Computed values

Formula & Space group & Case & Functional & Result \\
\hline
LiMg4Pd4GeSb3 & R3m & wavelength: 633, thickness: 10 & PBEsol, from the optical spectrum & intraband plasma frequency 4.82 eV \\
TiPd5Hg2 & P4/mmm & - & r²SCAN & calculated bandgap energy 0.00 eV \\
ScRu2Sb & Fm-3m & - & r²SCAN & enthalpy of formation -0.66 eV per atom \\
Cs2PbMgTe4 & Fddd & - & r2SCAN+rVV10 & mass per unit volume 4.74 g/cc; energy above the convex hull of competing phases 157 meV atom⁻¹; E_coh per atom 2.86 eV per atom \\